Simulation summary

crystal & system & theory & thermoelectric power (TEP) at 300 K with doping of 1e+18 per cubic centimetre [uV/K] & thermoelectric power (TEP) at 300 K with doping of 1e+19 per cubic centimetre [uV/K] & thermoelectric power (TEP) at 300 K with doping of 1e+20 per cubic centimetre [uV/K] & thermoelectric power (TEP) at 300 K with doping of 1e+21 per cubic centimetre [uV/K] \\
\hline
cotunnite-type ThS2 & holes & r²SCAN+SOC & 445 & 258 & 132 & 66 \\